Simulation summary

At the ωB97M(2)//PBE0-D3(BJ) level, the gas-phase reaction BCl2Br → BClBr + Cl (remark: not checked against measurements) shows a BDE at 298 K of 495.3 kJ mol⁻¹. At the DD-RSH-CAM level, an Y_La center in hexagonal La2O3 in P-3m1 (remark: this charge state isn't settled) shows a closest yttrium–oxygen distance, charge state +2 of 2.17 Å, an off-centre displacement of the Y atom at charge +2 of 0.34 Å, a closest yttrium–oxygen distance, charge state 0 of 2.23 Å, an off-centre displacement of the Y atom at charge 0 of 0.11 Å, a closest yttrium–oxygen distance, charge state -2 of 2.18 Å and an off-centre displacement of the Y atom at charge -2 of 0.11 Å. According to r²SCAN+rVV10, a cluster of 4 Co atoms on Ru(0001) precovered with 0.25 ML of O at hcp sites in a (2×2) pattern (lowest form found, unreacted with the surface) (remark: this method missed its lab check; a larger cell may hold a lower, longer shape; rests on an intact structure that is metastable against reacting with the surface; the program warned about an electronic state; the slab's magnetism may be an artefact) has a binding energy of one atom to the rest of the adsorbed cluster, relative to an isolated adatom (positive if bound) of 0.55 eV. According to DD-PBE0 on HSE06 geometries, the Si_In–N_O complex in bixbyite In2O3 (charge +1, spin 1/2, on the In site with 6 O at a mean 2.19 Å, about C1 symmetry, nucleus: O with 1 Si at 1.68 Å and 2 In at 2.44 to 2.45 Å, 2.86 Å from the atom with the most spin) (remark: this charge is never the stable one) has an isotropic part of the ¹⁷O hyperfine tensor of -5.30 MHz, an anisotropic ¹⁷O hyperfine coupling constant b (A∥ = a + 2b) of -4.48 MHz, a ¹⁷O nuclear quadrupole coupling e²Qq/h of -4.61 MHz and a Voronoi spin population of the atom of 0.024 electrons.